## AuCuCd2Pb2 intermetallic in #22
GGA-PBE results
volume per atom: 23.0 Å³ per atom

## tantalum niobium carbide TaNbC2 in #187
GGA-PBEsol results
remark: without LO-TO splitting
highest Γ-point phonon frequency: 695 1/cm

## GaInPSb in #25, +1% (001) biaxial strain
r²SCAN results
remark: doubtful: the gap is so narrow that the bands may be crossed or inverted
calculated lowest direct band-gap energy E_dir: 0.024 eV

## AlBi2Ga3P2 in #38
GGA-PBE results
enthalpy of formation: -0.11 eV per atom